DFT results

With r2SCAN, we obtain for O on C's site with added H near the interface of nitrided SiO2 on the polar faces of 4H-SiC (6.8 Å into the 4H-SiC from interface 1 (4H-SiC Si face (0001), SiO2 nitrided)) (remark: one site in one model; one charge is only metastable; the passivant doesn't stay bonded at the defect; the same calculation in HSE06 missed its lab check) a transition level above valence band of 4H-SiC (+3/+1) of -0.03 eV, a transition level above valence band of 4H-SiC (+2/+1) of -1.17 eV and a transition level above valence band of 4H-SiC (0/-1) of 2.74 eV.